Relaxed structures from a DFT study of Al on Si's site next to Al on Si's site in SiC (P63mc)

They can include metastable forms and reference structures, such as a clean host or a free molecule. Learned potentials proposed many of the starting structures, and made any amorphous part.

A periodic cell (Al2C200Si198, net moment 2 μB), relaxed in r2SCAN:
400
Lattice="15.3893 0 0 -7.6947 13.3275 0 0 0 20.1545" pbc="T T T"
Si -0.001 0.001 0
Si 3.078 0.001 -0.001
Si 6.156 0.001 0
Si 9.233 0.001 -0.001
Si 12.31 0.001 0
Si -1.541 2.666 0
Si 1.538 2.666 -0.001
Si 4.617 2.666 0
Si 7.695 2.666 0
Si 10.772 2.666 0
Si -3.079 5.331 -0.001
Si -0.001 5.331 -0.001
Si 3.078 5.332 -0.002
Si 6.156 5.331 -0.001
Si 9.233 5.331 0
Si -4.617 7.996 0
Si 1.539 7.997 -0.002
Si 4.616 7.997 -0.002
Si 7.694 7.996 -0.001
Si -6.156 10.662 -0.001
Si -3.078 10.662 -0.001
Si 3.077 10.663 -0.001
Si 6.155 10.662 -0.001
C -0.001 0.001 1.888
C 3.077 0.001 1.887
C 6.156 0.001 1.888
C 9.234 0.001 1.888
C 12.31 0.001 1.888
C -1.541 2.667 1.888
C 1.538 2.667 1.887
C 4.617 2.667 1.888
C 7.695 2.666 1.889
C 10.772 2.666 1.889
C -3.078 5.331 1.888
C -0.001 5.332 1.887
C 3.077 5.332 1.887
C 6.155 5.331 1.888
C 9.233 5.331 1.889
C -4.617 7.996 1.888
C -1.538 7.996 1.886
C 1.539 7.997 1.887
C 4.616 7.996 1.887
C 7.694 7.996 1.888
C -6.157 10.662 1.887
C -3.078 10.662 1.887
C 0.001 10.662 1.886
C 3.077 10.662 1.887
C 6.154 10.662 1.887
Si -0.001 1.779 2.516
Si 3.077 1.778 2.516
Si 6.156 1.778 2.518
Si 9.233 1.777 2.519
Si 12.311 1.778 2.519
Si -1.539 4.443 2.518
Si 1.539 4.444 2.516
Si 4.616 4.444 2.517
Si 7.694 4.443 2.519
Si 10.772 4.443 2.519
Si -3.077 7.108 2.516
Si 0.001 7.108 2.517
Si 3.078 7.108 2.517
Si 6.154 7.108 2.517
Si 9.233 7.108 2.518
Si -4.618 9.774 2.516
Si -1.537 9.772 2.513
Si 1.539 9.773 2.517
Si 4.616 9.773 2.516
Si 7.694 9.774 2.516
Si -6.156 12.439 2.517
Si -3.078 12.44 2.516
Si 0.001 12.439 2.516
Si 3.077 12.439 2.518
Si 6.154 12.439 2.516
C -0.001 1.78 4.409
C 3.077 1.78 4.409
C 6.155 1.777 4.412
C 9.233 1.777 4.415
C 12.31 1.778 4.414
C -1.539 4.444 4.413
C 1.539 4.445 4.41
C 4.616 4.445 4.411
C 7.694 4.443 4.415
C 10.772 4.443 4.415
C -3.076 7.108 4.41
C 0.001 7.108 4.412
C 3.077 7.108 4.413
C 6.153 7.108 4.411
C 9.233 7.108 4.412
C -4.617 9.774 4.409
C -1.534 9.771 4.405
C 1.54 9.773 4.412
C 4.614 9.772 4.41
C 7.692 9.773 4.409
C -6.157 12.44 4.41
C -3.078 12.44 4.409
C 0.001 12.438 4.41
C 3.077 12.439 4.413
C 6.152 12.439 4.409
Si 3.075 0.002 5.036
Si 9.233 0 5.036
Si 12.311 0 5.036
Si 15.386 0.002 5.03
Si -1.539 2.666 5.036
Si 1.538 2.668 5.033
Si 4.615 2.667 5.033
Si 7.693 2.666 5.037
Si 10.772 2.666 5.037
Si -3.078 5.332 5.036
Si 0 5.332 5.036
Si 3.077 5.332 5.036
Si 6.154 5.332 5.036
Si 9.233 5.332 5.037
Si -4.615 7.997 5.032
Si -1.538 7.996 5.034
Si 1.539 7.997 5.036
Si 4.616 7.997 5.036
Si 7.692 7.997 5.033
Si -3.073 10.659 5.025
Si 0.001 10.661 5.034
Si 3.077 10.662 5.036
Si 6.153 10.662 5.033
Si 9.23 10.663 5.036
Si -1.539 13.326 5.032
C 3.076 0.006 6.922
C 9.234 -0.001 6.925
C 12.309 0 6.925
C 15.381 0.005 6.907
C -1.54 2.668 6.925
C 1.538 2.673 6.916
C 4.616 2.671 6.917
C 7.694 2.665 6.927
C 10.771 2.666 6.927
C -3.077 5.331 6.925
C 0.001 5.333 6.925
C 3.078 5.332 6.926
C 6.155 5.332 6.925
C 9.233 5.332 6.927
C -4.61 7.994 6.916
C -1.534 7.994 6.923
C 1.54 7.996 6.926
C 4.616 7.996 6.926
C 7.69 7.995 6.917
C -3.062 10.653 6.9
C 0.004 10.659 6.923
C 3.077 10.661 6.925
C 6.149 10.66 6.916
C 9.227 10.661 6.922
C -1.533 13.323 6.916
Si -4.597 11.539 7.548
Si 1.521 0.896 7.56
Si 4.628 0.892 7.557
Si 7.695 0.887 7.557
Si 10.771 0.889 7.557
Si 13.846 0.891 7.558
Si -0.002 3.556 7.558
Si 3.076 3.553 7.556
Si 6.154 3.554 7.557
Si 9.232 3.555 7.557
Si 12.31 3.555 7.557
Si -1.539 6.219 7.557
Si 1.539 6.219 7.558
Si 4.616 6.22 7.558
Si 7.694 6.221 7.557
Si 10.773 6.22 7.557
Si -3.075 8.884 7.553
Si 0.002 8.884 7.557
Si 3.078 8.885 7.558
Si 6.156 8.887 7.556
Si 9.236 8.874 7.557
Si -1.536 11.549 7.553
Si 1.539 11.551 7.557
Si 4.614 11.551 7.558
Si 7.679 11.562 7.56
C 1.452 0.936 9.416
C 4.699 0.931 9.415
C 9.238 8.793 9.415
C -3.065 8.868 9.448
C -4.527 11.499 9.373
C -1.518 11.548 9.448
C 7.61 11.602 9.416
C 7.709 0.888 9.452
C 10.768 0.891 9.452
C 13.82 0.906 9.452
C -0.01 3.571 9.453
C 3.075 3.554 9.451
C 6.16 3.563 9.452
C 9.233 3.555 9.453
C 12.307 3.557 9.452
C -1.538 6.219 9.452
C 1.54 6.22 9.454
C 4.615 6.221 9.454
C 7.69 6.211 9.452
C 10.78 6.208 9.452
C 0.005 8.882 9.453
C 3.078 8.884 9.454
C 6.154 8.888 9.451
C 1.54 11.55 9.452
C 4.597 11.551 9.453
Al 3.057 0.004 10.091
Si 6.16 0 10.077
Si 15.373 0.01 10.073
Si -1.541 2.673 10.081
Si 1.527 2.664 10.075
Si 4.615 2.665 10.081
Si 7.694 2.664 10.08
Si 10.772 2.666 10.08
Si -3.072 5.33 10.081
Si 0.001 5.337 10.081
Si 3.077 5.329 10.078
Si 6.15 5.335 10.083
Si 9.234 5.332 10.08
Si -4.614 7.993 10.077
Si -1.531 7.993 10.08
Si 1.543 7.994 10.079
Si 4.618 7.998 10.078
Si 7.694 7.999 10.081
Si -3.066 10.655 10.076
Si 0.007 10.657 10.08
Si 3.074 10.658 10.081
Si 6.151 10.674 10.075
Al 9.22 10.678 10.091
Si 1.542 13.323 10.081
Si 4.609 13.326 10.081
C 6.153 -0.001 11.969
C 9.233 -0.001 11.968
C 12.308 0 11.969
C 15.386 0.002 11.97
C -1.541 2.668 11.969
C 1.537 2.665 11.968
C 4.613 2.665 11.97
C 7.693 2.666 11.968
C 10.771 2.667 11.967
C -3.078 5.332 11.968
C -0.001 5.333 11.969
C 3.077 5.331 11.967
C 6.154 5.332 11.969
C 9.232 5.333 11.967
C -4.617 8 11.969
C -1.538 7.997 11.968
C 1.539 7.996 11.968
C 4.617 7.998 11.967
C 7.694 8 11.97
C -3.078 10.662 11.969
C 0 10.661 11.968
C 3.076 10.662 11.969
C 6.155 10.664 11.968
C 3.073 -0.001 12.057
C -6.157 10.667 12.057
Si 0.001 1.774 12.6
Si 3.075 1.765 12.614
Si 6.152 1.775 12.598
Si 9.232 1.777 12.598
Si 12.311 1.777 12.598
Si -1.539 4.443 12.6
Si 1.539 4.439 12.599
Si 4.615 4.44 12.6
Si 7.694 4.443 12.598
Si 10.772 4.444 12.598
Si -3.08 7.111 12.599
Si 0.001 7.109 12.601
Si 3.079 7.108 12.599
Si 6.157 7.111 12.6
Si 9.234 7.112 12.598
Si -4.626 9.782 12.611
Si -1.543 9.776 12.601
Si 1.539 9.773 12.601
Si 4.619 9.775 12.599
Si 7.703 9.782 12.614
Si -6.152 12.437 12.629
Si -3.09 12.443 12.611
Si -0.004 12.439 12.599
Si 3.077 12.438 12.6
Si 6.158 12.44 12.6
C -0.001 1.779 14.498
C 3.077 1.789 14.51
C 6.154 1.777 14.495
C 9.232 1.778 14.493
C 12.31 1.778 14.494
C -1.54 4.444 14.495
C 1.537 4.445 14.495
C 4.616 4.444 14.495
C 7.694 4.443 14.493
C 10.771 4.443 14.493
C -3.078 7.108 14.495
C 0 7.109 14.495
C 3.077 7.108 14.494
C 6.154 7.108 14.495
C 9.233 7.11 14.495
C -4.609 9.771 14.511
C -1.538 9.773 14.496
C 1.538 9.774 14.495
C 4.614 9.774 14.495
C 7.684 9.769 14.51
C -6.166 12.445 14.526
C -3.072 12.434 14.511
C 0 12.439 14.495
C 3.077 12.439 14.495
C 6.153 12.439 14.498
Si 3.075 0.002 15.122
Si 6.154 -0.001 15.122
Si 9.232 0.001 15.117
Si 12.311 0 15.118
Si 15.386 0.002 15.128
Si -1.54 2.666 15.118
Si 1.537 2.668 15.123
Si 4.615 2.667 15.122
Si 7.692 2.666 15.116
Si 10.771 2.666 15.116
Si -3.079 5.332 15.117
Si -0.001 5.332 15.118
Si 3.077 5.331 15.117
Si 6.155 5.332 15.117
Si 9.232 5.333 15.116
Si -4.617 7.999 15.122
Si -1.54 7.997 15.118
Si 1.538 7.997 15.118
Si 4.616 7.998 15.117
Si 7.692 7.997 15.122
Si -3.077 10.662 15.127
Si -0.002 10.663 15.118
Si 3.077 10.663 15.118
Si 6.153 10.662 15.123
Si 9.23 10.663 15.122
C 3.079 0.002 17.013
C 6.157 0.002 17.011
C 9.233 0.001 17.006
C 12.31 0.001 17.007
C 15.384 0.003 17.015
C -1.541 2.667 17.007
C 1.536 2.667 17.011
C 4.618 2.667 17.011
C 7.694 2.666 17.006
C 10.771 2.666 17.005
C -3.079 5.331 17.006
C -0.001 5.332 17.006
C 3.077 5.332 17.006
C 6.156 5.331 17.006
C 9.233 5.331 17.006
C -1.54 7.997 17.007
C 1.538 7.997 17.006
C 4.616 7.997 17.006
C 7.694 7.994 17.011
C 10.772 7.994 17.011
C -3.076 10.661 17.015
C 0 10.663 17.007
C 3.077 10.663 17.006
C 6.153 10.664 17.011
C 9.233 10.66 17.013
Si 1.538 0.889 17.639
Si 4.617 0.889 17.639
Si 7.694 0.89 17.637
Si 10.771 0.89 17.636
Si 13.848 0.89 17.64
Si -0.002 3.555 17.638
Si 3.077 3.554 17.637
Si 6.156 3.555 17.638
Si 9.233 3.555 17.636
Si 12.31 3.555 17.636
Si -1.54 6.22 17.636
Si 1.538 6.22 17.636
Si 4.616 6.22 17.635
Si 7.694 6.219 17.638
Si 10.771 6.219 17.637
Si -3.079 8.885 17.639
Si -0.001 8.886 17.636
Si 3.077 8.886 17.636
Si 6.155 8.886 17.637
Si 9.233 8.885 17.639
Si -4.618 11.551 17.639
Si -1.539 11.552 17.639
Si 1.538 11.552 17.636
Si 4.615 11.552 17.638
Si 7.694 11.551 17.639
C 1.538 0.889 19.534
C 4.617 0.889 19.534
C 7.695 0.89 19.533
C 10.771 0.89 19.531
C 13.848 0.89 19.534
C -0.002 3.555 19.532
C 3.078 3.555 19.532
C 6.156 3.555 19.532
C 9.233 3.554 19.531
C 12.31 3.554 19.531
C -1.54 6.219 19.531
C 1.538 6.22 19.531
C 4.617 6.22 19.531
C 7.694 6.219 19.532
C 10.772 6.219 19.533
C -3.078 8.884 19.533
C 0 8.885 19.53
C 3.077 8.886 19.531
C 6.155 8.885 19.532
C 9.233 8.884 19.534
C -4.617 11.551 19.534
C -1.538 11.551 19.533
C 1.539 11.552 19.531
C 4.615 11.552 19.532
C 7.693 11.551 19.534
Si -1.539 7.996 20.152
Si 0 10.663 20.152

A periodic cell (Al2C200Si198, charge -1, net moment 1 μB), relaxed in r2SCAN:
400
Lattice="15.3893 0 0 -7.6947 13.3275 0 0 0 20.1545" pbc="T T T"
Si 3.086 0.011 0.011
Si 6.155 0.005 0
Si 9.232 0.001 0.001
Si 12.309 0.001 -0.001
Si 1.552 2.667 0.011
Si 4.623 2.669 -0.001
Si 7.696 2.667 -0.001
Si 10.772 2.667 -0.001
Si 0.001 5.324 0.003
Si 3.082 5.329 0
Si 6.158 5.332 -0.001
Si 9.235 5.332 -0.001
Si -1.54 7.996 0.001
Si 1.538 7.994 0.001
Si 4.617 7.995 0.001
Si 7.696 7.996 -0.001
Si -3.083 10.667 0.003
Si -0.003 10.663 0.001
Si 3.076 10.661 0.001
Si 6.155 10.66 -0.001
C 7.594 13.27 1.81
C 6.173 0.003 1.889
C 9.23 -0.001 1.889
C 3.151 0.05 1.862
C 1.619 2.704 1.862
C 4.648 2.684 1.888
C 7.7 2.669 1.888
C 10.757 2.665 1.887
C 13.77 2.696 1.852
C 0.003 5.327 1.891
C 3.089 5.345 1.889
C 6.161 5.335 1.888
C 9.234 5.332 1.887
C 12.306 5.336 1.887
C -1.539 7.997 1.89
C 1.537 7.995 1.89
C 4.614 7.994 1.889
C 7.686 7.983 1.887
C 10.774 7.99 1.887
C 6.139 10.641 1.887
C 9.22 10.578 1.852
C -3.08 10.668 1.891
C -0.003 10.661 1.89
C 3.07 10.658 1.89
C 4.59 13.325 1.887
Al 0.026 1.778 2.54
Si 3.103 1.792 2.506
Si 6.164 1.782 2.517
Si 9.23 1.776 2.519
Si 12.306 1.779 2.516
Si -1.537 4.434 2.519
Si 1.558 4.433 2.513
Si 4.624 4.448 2.517
Si 7.696 4.444 2.518
Si 10.772 4.441 2.519
Si -3.075 7.11 2.523
Si 0 7.102 2.52
Si 3.079 7.109 2.52
Si 6.153 7.106 2.519
Si 9.232 7.109 2.519
Si -4.623 9.78 2.519
Si -1.544 9.777 2.52
Si 1.534 9.771 2.52
Si 4.61 9.767 2.52
Si 7.693 9.768 2.516
Si 0.001 12.44 2.52
Si 3.069 12.436 2.52
Si 6.14 12.43 2.512
Al -6.142 12.461 2.54
Si -3.077 12.461 2.513
C 3.082 1.78 4.417
C 6.158 1.779 4.416
C 9.233 1.777 4.416
C 12.311 1.776 4.416
C -1.539 4.438 4.417
C 1.542 4.44 4.416
C 4.619 4.445 4.416
C 7.696 4.443 4.415
C 10.772 4.442 4.415
C -3.079 7.108 4.417
C -0.001 7.106 4.416
C 3.077 7.108 4.417
C 6.155 7.108 4.416
C 9.233 7.109 4.415
C -4.621 9.777 4.417
C -1.541 9.774 4.416
C 1.536 9.772 4.416
C 4.613 9.772 4.417
C 7.694 9.774 4.417
C -3.079 12.443 4.416
C -0.001 12.439 4.417
C 3.075 12.437 4.417
C 6.154 12.439 4.417
C 0.003 1.774 4.509
C -6.157 12.444 4.509
Si 3.067 0.001 5.05
Si 6.151 0.001 5.037
Si 9.232 0 5.038
Si 12.315 -0.001 5.036
Si 1.534 2.656 5.05
Si 4.613 2.664 5.037
Si 7.694 2.665 5.038
Si 10.776 2.663 5.038
Si -3.075 5.327 5.037
Si 0.003 5.324 5.035
Si 3.077 5.327 5.037
Si 6.155 5.331 5.038
Si 9.234 5.332 5.037
Si -4.619 8.001 5.037
Si -1.54 7.997 5.038
Si 1.538 7.994 5.037
Si 4.616 7.996 5.038
Si 7.694 8.001 5.038
Si -3.083 10.668 5.035
Si -0.003 10.662 5.037
Si 3.076 10.661 5.038
Si 6.156 10.666 5.036
Si 0.005 0.003 5.066
Si -1.528 2.653 5.051
Si -6.161 10.678 5.051
C 3.086 0.007 6.947
C 6.156 0.002 6.93
C 9.233 0 6.929
C 12.31 0 6.93
C 1.548 2.67 6.947
C 4.62 2.668 6.932
C 7.695 2.667 6.929
C 10.771 2.666 6.93
C 13.841 2.67 6.946
C -3.079 5.331 6.929
C 0 5.329 6.929
C 3.079 5.331 6.93
C 6.157 5.332 6.929
C 9.234 5.331 6.928
C -4.617 7.996 6.929
C -1.54 7.996 6.928
C 1.538 7.996 6.929
C 4.616 7.996 6.929
C 7.694 7.996 6.93
C -3.079 10.663 6.929
C -0.001 10.662 6.929
C 3.077 10.662 6.929
C 6.155 10.661 6.93
C 9.232 10.652 6.946
C 7.685 13.322 6.962
Si 1.538 0.888 7.566
Si 4.618 0.891 7.565
Si 7.694 0.889 7.557
Si 10.773 0.888 7.558
Si 13.848 0.889 7.569
Si 0.001 3.551 7.561
Si 3.08 3.554 7.565
Si 6.156 3.554 7.558
Si 9.234 3.554 7.557
Si 12.31 3.555 7.564
Si -1.538 6.218 7.557
Si 1.539 6.217 7.557
Si 4.616 6.219 7.557
Si 7.694 6.22 7.557
Si 10.773 6.22 7.557
Si -3.079 8.887 7.557
Si -0.001 8.885 7.557
Si 3.077 8.885 7.557
Si 6.156 8.886 7.558
Si 9.233 8.884 7.564
Si 7.694 11.549 7.569
Si -4.62 11.553 7.561
Si -1.541 11.552 7.557
Si 1.538 11.551 7.557
Si 4.617 11.551 7.557
C 1.539 0.889 9.464
C 4.62 0.891 9.462
C 7.695 0.889 9.455
C 10.771 0.889 9.455
C 13.846 0.89 9.465
C -0.001 3.554 9.46
C 3.081 3.556 9.462
C 6.157 3.555 9.455
C 9.233 3.555 9.454
C 12.308 3.556 9.46
C -1.539 6.219 9.454
C 1.539 6.219 9.455
C 4.617 6.22 9.455
C 7.695 6.219 9.454
C 10.772 6.22 9.454
C -3.078 8.885 9.454
C 0 8.885 9.454
C 3.077 8.885 9.454
C 6.155 8.884 9.455
C 9.233 8.881 9.46
C 7.693 11.547 9.465
C -4.617 11.55 9.46
C -1.539 11.551 9.455
C 1.538 11.551 9.454
C 4.616 11.55 9.456
Si -0.001 0 10.08
Si 3.078 0.001 10.079
Si 6.156 0.001 10.078
Si 9.233 0 10.076
Si 12.31 0 10.079
Si -1.541 2.667 10.08
Si 1.54 2.666 10.079
Si 4.618 2.667 10.08
Si 7.695 2.666 10.076
Si 10.771 2.666 10.078
Si -3.079 5.332 10.078
Si 0 5.331 10.077
Si 3.078 5.331 10.078
Si 6.156 5.331 10.076
Si 9.234 5.331 10.076
Si -4.617 7.996 10.078
Si -1.539 7.997 10.076
Si 1.538 7.996 10.076
Si 4.617 7.996 10.076
Si 7.694 7.996 10.078
Si -6.156 10.661 10.08
Si -3.079 10.663 10.077
Si -0.001 10.662 10.076
Si 3.077 10.662 10.076
Si 6.155 10.661 10.079
C -0.001 0 11.97
C 3.079 0 11.969
C 6.156 -0.001 11.968
C 9.233 0 11.966
C 12.309 -0.001 11.968
C -1.54 2.667 11.969
C 1.539 2.667 11.969
C 4.618 2.666 11.969
C 7.695 2.666 11.966
C 10.771 2.665 11.967
C -3.078 5.332 11.967
C 0 5.332 11.967
C 3.077 5.332 11.968
C 6.156 5.331 11.966
C 9.233 5.331 11.966
C -4.616 7.996 11.967
C -1.539 7.997 11.966
C 1.538 7.997 11.966
C 4.616 7.997 11.966
C 7.694 7.996 11.967
C -6.155 10.661 11.969
C -3.077 10.662 11.967
C 0 10.662 11.966
C 3.076 10.662 11.966
C 6.154 10.661 11.968
Si 0 1.777 12.598
Si 3.078 1.777 12.598
Si 6.156 1.777 12.597
Si 9.233 1.776 12.596
Si 12.311 1.777 12.597
Si -1.539 4.443 12.597
Si 1.539 4.443 12.598
Si 4.617 4.443 12.597
Si 7.694 4.443 12.596
Si 10.772 4.443 12.596
Si -3.077 7.109 12.596
Si 0 7.108 12.597
Si 3.077 7.109 12.597
Si 6.155 7.108 12.596
Si 9.234 7.108 12.596
Si -4.616 9.774 12.597
Si -1.539 9.774 12.597
Si 1.538 9.773 12.596
Si 4.615 9.773 12.596
Si 7.694 9.774 12.597
Si -6.156 12.439 12.598
Si -3.078 12.439 12.598
Si 0 12.438 12.597
Si 3.076 12.438 12.596
Si 6.155 12.439 12.597
C 0 1.778 14.492
C 3.078 1.778 14.492
C 6.157 1.777 14.491
C 9.233 1.776 14.49
C 12.311 1.777 14.491
C -1.539 4.444 14.491
C 1.539 4.443 14.492
C 4.617 4.444 14.491
C 7.695 4.443 14.491
C 10.772 4.443 14.491
C -3.077 7.109 14.49
C 0 7.108 14.492
C 3.077 7.109 14.491
C 6.154 7.108 14.49
C 9.234 7.108 14.491
C -4.616 9.773 14.491
C -1.539 9.774 14.492
C 1.538 9.773 14.492
C 4.614 9.773 14.49
C 7.694 9.774 14.491
C -6.155 12.439 14.492
C -3.078 12.439 14.492
C 0 12.438 14.491
C 3.076 12.438 14.49
C 6.155 12.439 14.491
Si 0 0 15.116
Si 3.078 0.001 15.117
Si 6.156 0 15.115
Si 9.233 -0.001 15.115
Si 12.31 -0.001 15.113
Si -1.539 2.667 15.114
Si 1.539 2.666 15.117
Si 4.618 2.666 15.113
Si 7.695 2.665 15.114
Si 10.772 2.665 15.113
Si -3.077 5.332 15.114
Si 0 5.331 15.117
Si 3.077 5.332 15.115
Si 6.155 5.332 15.114
Si 9.234 5.331 15.114
Si -4.616 7.997 15.114
Si -1.539 7.997 15.117
Si 1.538 7.997 15.117
Si 4.615 7.997 15.115
Si 7.693 7.997 15.113
Si -6.155 10.662 15.114
Si -3.078 10.663 15.117
Si -0.001 10.662 15.117
Si 3.076 10.661 15.116
Si 6.153 10.661 15.113
C -0.001 0 17
C 3.079 0.001 17.003
C 6.158 0 17.001
C 9.233 -0.001 17.003
C -1.54 2.668 16.998
C 1.54 2.666 17.003
C 4.62 2.668 16.997
C 7.695 2.666 17.002
C 10.77 2.665 16.999
C -3.078 5.333 17
C 0 5.331 17.004
C 3.078 5.333 17.001
C 6.156 5.332 17.002
C 9.234 5.331 17.002
C -4.615 7.996 17
C -1.539 7.997 17.005
C 1.538 7.996 17.005
C 4.615 7.996 17.003
C 7.693 7.995 16.999
C -6.154 10.66 16.998
C -3.078 10.663 17.004
C -0.001 10.662 17.005
C 3.076 10.661 17.004
C 6.152 10.66 16.998
C 4.613 13.326 16.998
Si 1.54 0.889 17.641
Si 4.62 0.892 17.632
Si 7.694 0.889 17.635
Si 10.771 0.888 17.633
Si 13.845 0.89 17.627
Si 0.001 3.552 17.639
Si 3.082 3.555 17.632
Si 6.157 3.555 17.633
Si 9.234 3.554 17.633
Si 12.309 3.555 17.629
Si -1.538 6.219 17.636
Si 1.539 6.218 17.637
Si 4.617 6.219 17.635
Si 7.695 6.22 17.633
Si 10.773 6.22 17.633
Si -3.078 8.886 17.636
Si -0.001 8.885 17.637
Si 3.077 8.884 17.636
Si 6.155 8.884 17.633
Si 9.233 8.882 17.629
Si 7.693 11.546 17.627
Si -4.618 11.553 17.639
Si -1.54 11.552 17.637
Si 1.538 11.55 17.636
Si 4.615 11.55 17.634
C 1.537 0.888 19.529
C 4.626 0.896 19.516
C 7.697 0.89 19.528
C 10.769 0.89 19.527
C 13.835 0.893 19.508
C 0.001 3.552 19.531
C 3.088 3.559 19.516
C 6.162 3.558 19.526
C 9.234 3.556 19.527
C 12.303 3.559 19.515
C -1.538 6.219 19.531
C 1.54 6.218 19.531
C 4.619 6.221 19.528
C 7.696 6.219 19.527
C 10.773 6.22 19.527
C -3.078 8.887 19.531
C -0.001 8.885 19.532
C 3.077 8.884 19.531
C 6.154 8.882 19.527
C 9.233 8.875 19.515
C 4.614 11.549 19.529
C 7.69 11.536 19.508
C -4.619 11.553 19.531
C -1.54 11.552 19.531
C 1.537 11.551 19.531
Si 7.681 13.32 20.141
Si 13.843 2.666 20.152
Si -3.077 5.33 20.152
Si -4.617 7.998 20.152
Si 9.23 10.656 20.152
